Relaxed structures from a DFT study of a regular Si-Si bond near the interface of SiO2 on relaxed Si0.5Ge0.5(001)

They can include metastable forms and reference structures, such as a clean host or a free molecule. Learned potentials proposed many of the starting structures, and made any amorphous part.

A periodic cell (Ge47H4O72Si89, charge +1, net moment 1 μB), relaxed in r2SCAN:
212
Lattice="11.1006 0 0 0 11.1006 0 0.0499 0.6202 30.3851" pbc="T T T"
O 10.461 5.536 0.121
O 10.967 0.366 0.333
O 5.372 9.184 0.41
O 3.54 10.966 0.441
Ge 6.65 1.153 0.512
Ge 1.69 7.325 0.462
Si 4.702 4.778 0.691
Si 6.63 6.295 0.727
Si 0.972 1.482 0.793
Si 9.936 10.279 0.8
Si 9.535 4.447 0.886
Si 5.859 8.302 1.704
Si 2.724 0.324 1.817
Ge 5.636 2.927 1.909
Si 2.854 5.741 1.867
Ge 0.114 8.563 1.918
Si 8.238 0.167 2.046
Ge 10.977 3.039 2.11
Si 8.211 5.647 2.315
Ge 4.235 7.183 3.215
Ge 4.136 1.592 3.284
Si 1.464 4.383 3.296
Ge 9.74 7.176 3.339
Si 6.99 9.739 3.292
Si 1.536 9.897 3.285
Ge 9.601 1.574 3.453
Si 6.944 4.167 3.532
Ge 5.542 11.179 4.644
Ge 0.047 0.124 4.696
Si 2.795 2.994 4.707
Ge 0.042 5.718 4.719
Ge 5.516 5.685 4.729
Si 2.864 8.532 4.694
Si 8.376 8.523 4.766
Si 8.326 2.922 4.928
Ge 1.443 1.563 6.088
Si 4.126 4.335 6.13
Si 9.742 4.347 6.148
Ge 1.473 7.126 6.086
Ge 7 7.074 6.099
Si 4.169 9.878 6.108
Si 9.738 9.882 6.124
Ge 6.94 1.454 6.151
Ge 5.551 2.95 7.512
Ge 0.048 2.966 7.52
Si 2.779 5.695 7.519
Si 8.353 5.686 7.525
Ge 0.048 8.52 7.517
Ge 5.59 8.518 7.496
Si 2.801 11.239 7.496
Si 8.358 11.203 7.533
Ge 4.144 1.542 8.907
Ge 9.719 1.541 8.89
Si 1.438 4.329 8.907
Si 6.994 4.306 8.89
Ge 4.163 7.103 8.877
Ge 9.71 7.101 8.899
Si 1.456 9.882 8.904
Si 6.992 9.863 8.903
Si 2.8 2.973 10.295
Si 8.366 2.95 10.284
Ge 5.569 5.679 10.278
Ge 11.109 5.665 10.299
Si 2.812 8.505 10.294
Si 8.332 8.507 10.289
Ge 0.041 11.241 10.31
Ge 5.591 11.241 10.301
Si 9.694 9.866 11.646
Ge 1.457 1.582 11.704
Ge 7.015 1.57 11.698
Si 4.158 4.329 11.672
Si 9.705 4.296 11.689
Ge 1.446 7.064 11.668
Ge 6.972 7.096 11.678
Si 4.182 9.867 11.666
Si 8.323 5.66 13.043
Ge 11.078 8.47 13.004
Si 2.855 11.252 13.042
Ge 0.037 2.992 13.128
Ge 5.609 3.037 13.073
Si 2.781 5.635 13.093
Ge 5.546 8.496 13.096
Si 8.379 11.23 13.07
Si 1.401 9.872 14.276
Ge 4.264 1.569 14.435
Ge 9.716 6.991 14.422
Si 7.035 9.834 14.425
Ge 9.712 1.564 14.487
Si 6.947 4.439 14.523
Ge 4.081 7.078 14.476
Si 1.46 4.309 14.578
Si 2.632 8.51 15.736
Si 8.331 3.028 15.818
Si 8.391 8.45 15.779
Ge 0.089 11.202 15.783
Ge 5.719 11.23 15.825
Si 2.833 2.854 15.908
Ge 0.058 5.729 15.981
Ge 5.52 5.828 15.973
Ge 3.756 10.241 16.877
Si 2.016 0.833 16.986
Si 10.194 9.395 16.966
Si 0.841 7.748 17.101
Si 7.139 1.554 17.165
Ge 9.824 4.148 17.349
Si 4.224 4.254 17.259
Si 6.956 7.308 17.28
H 10.818 3.075 17.814
O 8.375 0.909 18.063
O 7.635 6.183 18.229
O 6.381 8.454 18.316
H 3.948 9.856 18.335
Si 5.499 2.625 18.427
O 3.271 5.072 18.364
O 9.794 9.825 18.507
O 1.831 0.727 18.643
O 1.066 7.654 18.746
O 4.328 1.546 18.83
Si 8.802 5.459 19.08
Si 8.91 10.99 19.203
O 0.869 5.188 19.525
Si 2.887 1.543 19.57
O 2.219 2.996 19.608
Si 2.352 4.577 19.613
O 9.834 6.612 19.59
O 6.187 3.104 19.812
Si 0.333 6.688 19.823
Si 6.547 9.088 19.803
O 7.58 10.325 19.848
O 9.845 0.664 20.291
O 5.099 9.608 20.338
O 8.111 4.777 20.384
Si 6.671 4.21 20.872
O 5.545 5.37 20.904
O 7.067 7.962 20.865
O 2.962 4.987 21.041
O 3.15 1.025 21.059
O 3.873 7.407 21.089
O 0.67 7.141 21.329
Si 4.174 5.893 21.568
Si 4.303 8.891 21.567
Si 10.397 11.388 21.777
O 3.007 9.719 22.029
O 9.898 9.869 21.988
O 0.897 11.398 22.041
Si 2.495 11.247 22.238
O 6.814 3.471 22.287
Si 6.828 7.943 22.474
O 5.404 8.69 22.763
O 9.72 1.26 22.861
Si 0.526 6.891 22.916
O 6.835 6.43 23.027
O 4.185 5.783 23.181
O 10.998 5.445 23.263
O 7.99 8.679 23.273
Si 9.527 9.097 23.348
O 1.949 7.054 23.645
O 10.597 7.935 23.563
O 3.037 0.633 23.68
Si 6.493 3.048 23.809
O 5.081 2.284 23.93
Si 9.204 1.963 24.215
O 9.691 3.476 24.163
O 7.593 1.967 24.286
Si 3.194 6.317 24.35
Si 10.069 4.98 24.502
Si 7.141 5.913 24.537
O 9.592 10.032 24.626
Si 3.987 1.413 24.736
O 6.538 4.413 24.698
O 8.742 5.879 24.699
O 2.734 5.052 25.227
O 3.934 7.39 25.297
O 3.056 2.461 25.534
O 9.769 1.281 25.573
O 6.513 6.971 25.6
O 4.676 11.526 25.836
O 10.882 5.055 25.891
Si 10.137 10.839 25.87
O 0.643 10.667 26.021
Si 3.137 3.89 26.26
Si 5.175 7.568 26.318
O 5.243 9.125 26.766
O 4.586 4.158 26.926
Si 4.487 10.523 27.105
O 9.454 10.242 27.217
O 2.897 10.289 27.315
Si 1.427 10.912 27.419
O 2.132 3.876 27.501
Si 10.608 5.028 27.472
O 1.364 1.385 27.729
O 4.951 6.678 27.656
O 9.104 5.545 27.807
O 10.795 3.521 28.08
Si 5.144 5.126 28.087
O 0.564 6.056 28.163
Si 1.172 2.871 28.293
O 6.693 4.693 28.253
O 5.014 11.138 28.533
Si 10.139 9.695 28.572
O 0.605 10.151 28.592
O 10.179 8.098 28.756
Si 7.969 5.385 28.941
Si 0.158 7.045 29.377
O 4.4 4.957 29.522
O 7.446 6.786 29.625
H 7.427 2.301 29.669
O 9.317 10.328 29.81
O 1.583 2.863 29.853
O 8.58 4.436 30.128
Si 5.053 11.257 30.165
H 2.775 8.95 30.348

A periodic cell (Ge47H4O72Si89, charge +2), relaxed in r2SCAN:
212
Lattice="11.1006 0 0 0 11.1006 0 0.0499 0.6202 30.3851" pbc="T T T"
O 10.474 5.536 0.121
O 10.973 0.365 0.342
Ge 1.691 7.327 0.439
O 5.372 9.182 0.405
O 3.542 10.964 0.441
Ge 6.65 1.15 0.496
Si 4.701 4.776 0.678
Si 6.635 6.292 0.715
Si 0.974 1.487 0.788
Si 9.935 10.28 0.79
Si 9.54 4.447 0.869
Si 5.863 8.302 1.695
Si 2.73 0.324 1.814
Ge 5.639 2.926 1.899
Si 2.851 5.743 1.855
Ge 0.116 8.559 1.909
Si 8.236 0.173 2.041
Ge 10.974 3.042 2.113
Si 8.217 5.648 2.308
Ge 4.231 7.185 3.201
Ge 4.141 1.597 3.276
Si 1.465 4.386 3.284
Ge 9.742 7.177 3.328
Si 6.995 9.74 3.282
Si 1.534 9.897 3.272
Ge 9.598 1.576 3.446
Si 6.946 4.168 3.517
Ge 5.545 11.181 4.642
Ge 0.05 0.124 4.694
Si 2.797 2.997 4.704
Ge 0.043 5.72 4.717
Ge 5.515 5.694 4.721
Si 2.865 8.534 4.69
Si 8.375 8.523 4.765
Si 8.323 2.926 4.928
Ge 6.941 1.455 6.146
Ge 1.445 1.565 6.08
Si 4.13 4.338 6.12
Si 9.743 4.349 6.14
Ge 1.475 7.128 6.076
Ge 7.001 7.075 6.092
Si 4.171 9.879 6.099
Si 9.739 9.883 6.115
Ge 0.049 2.966 7.521
Ge 5.549 2.953 7.515
Si 2.784 5.699 7.521
Si 8.352 5.688 7.527
Ge 0.048 8.52 7.52
Ge 5.59 8.518 7.499
Si 2.804 11.241 7.498
Si 8.36 11.203 7.536
Ge 4.147 1.542 8.906
Ge 9.721 1.543 8.886
Si 1.442 4.329 8.9
Si 6.995 4.307 8.887
Ge 4.166 7.103 8.876
Ge 9.713 7.101 8.896
Si 1.458 9.882 8.898
Si 6.993 9.863 8.9
Si 2.801 2.974 10.302
Si 8.367 2.951 10.291
Ge 5.571 5.68 10.289
Ge 11.113 5.666 10.305
Si 2.812 8.506 10.301
Si 8.333 8.507 10.296
Ge 0.045 11.242 10.315
Ge 5.594 11.241 10.31
Si 9.697 9.866 11.645
Ge 1.458 1.581 11.706
Ge 7.017 1.57 11.701
Si 4.159 4.328 11.675
Si 9.709 4.297 11.69
Ge 1.45 7.063 11.67
Ge 6.975 7.097 11.682
Si 4.184 9.865 11.667
Ge 11.08 8.469 13.015
Ge 0.038 2.991 13.139
Ge 5.61 3.035 13.086
Si 2.783 5.635 13.105
Si 8.327 5.66 13.053
Ge 5.547 8.495 13.108
Si 8.383 11.231 13.08
Si 2.858 11.252 13.05
Si 1.406 9.87 14.281
Ge 4.265 1.565 14.442
Ge 9.719 6.989 14.43
Si 7.04 9.832 14.429
Ge 9.716 1.561 14.496
Si 6.951 4.439 14.53
Ge 4.082 7.077 14.485
Si 1.461 4.308 14.586
Si 2.635 8.51 15.746
Si 8.336 3.03 15.829
Si 8.392 8.447 15.788
Ge 0.092 11.196 15.792
Ge 5.722 11.228 15.834
Si 2.836 2.851 15.916
Ge 0.058 5.726 15.995
Ge 5.522 5.826 15.984
Ge 3.76 10.239 16.888
Si 2.021 0.829 16.995
Si 10.194 9.391 16.976
Si 0.843 7.748 17.111
Si 7.143 1.552 17.172
Si 4.223 4.254 17.268
Si 6.957 7.308 17.291
Ge 9.827 4.146 17.367
H 10.823 3.07 17.818
O 8.382 0.904 18.058
O 7.638 6.176 18.227
O 6.382 8.455 18.318
H 3.957 9.852 18.344
Si 5.499 2.623 18.437
O 3.266 5.074 18.362
O 9.79 9.82 18.512
O 1.833 0.723 18.647
O 4.326 1.546 18.833
O 1.069 7.656 18.75
Si 8.802 5.463 19.093
Si 8.908 10.99 19.209
O 0.866 5.191 19.521
Si 2.885 1.544 19.577
O 2.215 2.997 19.596
Si 2.348 4.578 19.614
O 9.835 6.619 19.588
O 6.197 3.105 19.811
Si 0.334 6.691 19.83
Si 6.543 9.09 19.81
O 7.572 10.332 19.844
O 9.845 0.665 20.29
O 5.092 9.607 20.337
O 8.112 4.782 20.393
Si 6.67 4.212 20.88
O 5.541 5.368 20.9
O 7.067 7.966 20.868
O 2.961 4.985 21.039
O 3.146 1.029 21.065
O 3.87 7.406 21.087
O 0.672 7.144 21.331
Si 4.172 5.892 21.569
Si 4.298 8.889 21.568
Si 10.393 11.385 21.778
O 3.002 9.719 22.026
O 9.892 9.866 21.983
O 0.892 11.396 22.04
Si 2.489 11.245 22.241
O 6.808 3.469 22.291
Si 6.826 7.944 22.477
O 5.4 8.69 22.762
O 9.71 1.256 22.86
Si 0.525 6.893 22.919
O 6.833 6.43 23.026
O 4.183 5.781 23.181
O 10.998 5.446 23.258
O 7.987 8.68 23.279
Si 9.524 9.098 23.346
O 1.949 7.056 23.648
O 10.595 7.937 23.564
O 3.031 0.631 23.683
Si 6.487 3.047 23.814
O 5.072 2.289 23.935
O 9.679 3.476 24.147
Si 9.195 1.963 24.211
O 7.585 1.964 24.289
Si 3.192 6.315 24.349
Si 10.065 4.976 24.491
Si 7.141 5.912 24.536
O 9.596 10.038 24.622
Si 3.98 1.412 24.736
O 6.537 4.414 24.701
O 8.743 5.88 24.698
O 2.73 5.048 25.224
O 3.933 7.385 25.3
O 3.047 2.453 25.54
O 9.768 1.288 25.571
O 6.515 6.97 25.601
O 4.671 11.523 25.834
O 10.881 5.039 25.882
Si 10.137 10.847 25.864
O 0.642 10.677 26.024
Si 3.133 3.887 26.254
Si 5.177 7.565 26.316
O 5.242 9.122 26.768
O 4.582 4.154 26.921
Si 4.484 10.519 27.098
O 9.451 10.247 27.211
O 2.895 10.286 27.323
Si 1.426 10.912 27.421
O 2.132 3.879 27.503
Si 10.606 5.022 27.459
O 4.955 6.677 27.658
O 1.368 1.381 27.75
O 9.103 5.543 27.8
O 10.795 3.522 28.085
Si 5.14 5.123 28.077
O 0.558 6.058 28.15
Si 1.173 2.874 28.291
O 6.688 4.684 28.257
O 5.014 11.137 28.528
Si 10.134 9.696 28.562
O 0.601 10.146 28.593
O 10.166 8.1 28.761
Si 7.967 5.382 28.927
Si 0.152 7.046 29.36
O 4.396 4.954 29.516
O 7.449 6.783 29.619
H 7.432 2.306 29.662
O 9.314 10.332 29.806
O 1.581 2.876 29.858
O 8.581 4.438 30.123
Si 5.05 11.253 30.153
H 2.779 8.96 30.347
